Computed values

formula  space group  case  theory  remark  result
perovskite-type SrTiO3 co-doped on the Ti sublattice with 1 In and 1 Nb per 8 formula units  -  lowest arrangement found, stress-free, space group P1, pseudocubic axes a ≤ b ≤ c  DFT (LDA)  the same calculation in r2SCAN+rVV10 missed its lab check; the cell is polar, so this may be a frozen ferroelectric's response; omits the quantum motion that keeps real SrTiO3 non-polar  polar soft-mode frequency ω_SM along a 126 1/cm; frequency of the b-polarised soft phonon 28 1/cm; soft-mode frequency along the c axis 28 1/cm; fraction of the a-axis ionic permittivity due to the soft mode 0.18; soft-mode share of the b-axis lattice permittivity 0.70; relative weight of the soft mode in the phonon part of the permittivity (E ∥ c) 0.75
amorphous Ga-Zn oxide (Ga:Zn = 1:5)  -  Zn atom (bonded to 4 O at 1.91 to 2.11 Å), defect-free, quenched sample 7  r2SCAN with semicore states  such values missed their lab check; a learned potential made the glass  ⁶⁷Zn NMR quadrupolar coupling parameter C_Q 39.5 MHz
interstitial N atom in the vicinity of the SiO2/Si3N4 interface  -  1.3 Å into the amorphous Si3N4 from interface 1, bonded to 1 N + 1 Si at charge +1, bonded to 1 N + 2 Si at charge -1  HISS  one site in one model; the same calculation in HSE06 missed its lab check  spacing of the (q/q−1) and (q+1/q) charge transition levels, U_eff = ε(q/q−1) − ε(q+1/q), at q = 0 2.19 eV
clean TiN(100)  -  B atom (in B2H5; bonded to 3 H and B, and to Ti of the surface) of the adsorbed product of the step B2H6 → H* + B2H5* (B2H6 dissociates at its B-H bond), coverage 0.86 per nm²  RPBE ΔSCF on r2SCAN+rVV10 geometries  its lab check passed, but had no case like this; the product may have lower forms  B 1s BE (vs. E_F, one-point calibration to experiment) 189.73 eV
ZrHfO4  Pc  magnesium-for-hafnium substitution neighboring a tantalum-for-hafnium substitution, polar orthorhombic phase, Hf and Zr in alternate (001) planes, charge 0, spin 1/2, about C1 symmetry, nucleus: Ta with 7 O at 1.87 to 2.26 Å, part of the defect, 3.76 Å from the atom with the most spin  r2SCAN on HSE06 geometries  transition-metal guests' couplings missed their lab check; the isotropic part lacks core polarization; in a test radical the isotropic part was over 25% off the all-electron value  tantalum-181 axial hyperfine constant (A∥ − a)/2 -0.29 MHz
Al2O3 on In0.5Ga0.5As(001) with As termination  -  O atom (bonded to 3 Al at 1.72 to 1.93 Å; 4.1 Å from the defect's centre; 3.3 Å into the amorphous Al2O3 from the interface) at an O vacancy (charge 0; 2.8 Å into the amorphous Al2O3 from the interface) in a stack  r2SCAN ΔSCF on HSE06 geometries  atoms' shifts narrowly missed their lab check; one small model of the interface; the alloy is an ordered stand-in  O 1s CLS vs. mean BE inside defect-free a-Al2O3 -0.35 eV
zinc-blende BAs  -  aluminum at an interstitial site, charge +1  r2SCAN + T-matrix  not checked against measurements; rough, as its electronic state depends on the k-points  lowest frequency of resonant phonon scattering, identified from phase shifts, sharp or broad 6.1 THz
an O vacancy near the interface of amorphous HfO2 on monolayer MoS2  -  3.1 Å into the amorphous HfO2 from interface 1, total charge +2, reaction: among the atoms of H in the O vacancy + H on a nearby anion, a step that breaks O-H and forms Hf-H, O-H and O-H  r2SCAN+rVV10  one path at one site in one model; a more direct path may be much lower; only H's modes are counted, with one too many at the saddle; not checked against measurements  zero-point energy of the transition state minus that of the reactant state, with hydrogen -0.081 eV; zero-point correction to the forward migration or reaction barrier for ²H -0.058 eV; ZPE(transition state) − ZPE(final state) for hydrogen -0.030 eV; ZPE correction to the reverse activation energy (D) -0.021 eV; reaction-energy shift from zero-point motion for ¹H -0.051 eV; ZPE(final state) − ZPE(initial state), D isotope -0.036 eV
H-elimination step cyclo[C(CH3)(O)CHCHCHCH]* → cyclo[C(CH3)(O)CHCCHCH]* + H* on an Rh(100) slab  -  -  harmonic transition-state theory on optB88-vdW//rev-vdW-DF2  the same calculation in rev-vdW-DF2 missed its lab check on barriers  log10 of the forward rate coefficient in s⁻¹ at 200 °C 4.3; log10 of the forward rate coefficient in s⁻¹ at 300 °C 5.9; log10 of the forward rate coefficient in s⁻¹ at 400 °C 7.0; log10 of the reverse rate coefficient in s⁻¹ per surface site at 300 °C, for unit coverages of the reacting species 9.0
reaction Ru(cymene)(chd)* → Ru(cymene)* + chd* on Ru(10-11)  -  chd: 1,3-cyclohexadiene, cymene: p-cymene  optB88-vdW//rev-vdW-DF2  this method puts whole depositions too far uphill  ΔE_rxn (species adsorbed separately) -3.25 eV
the aqueous cleavage of the Si-N bond of Si(OH)2F-NHSiH3 (a cluster model of silicon nitride) by water (helped by NH3)  -  3 further explicit waters, etchant at 1 mol/L, an alternative to the lowest path found, associative path  LC-ωPBE-D3(BJ)/SMD//B3LYP-D4  this method missed its lab check; a structure keeps a stray imaginary mode; ωB97M-V's Si-N barriers are far below those from measured etch rates  ΔG‡(25 °C, largest rise from reactants or any earlier minimum) 42.5 kJ/mol
α-Al2O3  R-3c  carbon-for-aluminum substitution neighboring an yttrium-for-aluminum substitution, charge +1, atom: O with 1 C at 1.30 Å, 1 Al at 2.02 Å and 1 Y at 2.38 Å, 1.3 Å from the defect  PBEsol ΔSCF on r2SCAN geometries  such values missed their lab check  ΔBE(O 1s) vs. defect-free bulk 2.78 eV